cubic Fr2IrCl6 in Fm-3m by DFT-HSE06 => calculated E_g 1.26 eV
Ba2Cd(BO3)2 in C2/m by DFT-HSE06 => calculated E_g 5.04 eV